DFT results

| compound | system | theory | remark | nuclear quadrupole coupling constant C_Q of ⁷¹Ga [MHz] |
|---|---|---|---|---|
| amorphous InGaZnO4 with a low mass density of 4.75 g cm⁻³ | Ga atom (bonded to 4 O at 1.82 to 1.87 Å) (the higher in coupling of 2 such), defect-free, melt-quenched sample 3 | LAK on r2SCAN geometries | such values missed their lab check; a learned potential made the glass | 9.6 |